| compound | space group | functional | net moment [μB per atom] |
|---|---|---|---|
| Ta2Co3Ga | P63/mmc | GGA-PBEsol | 0.00 |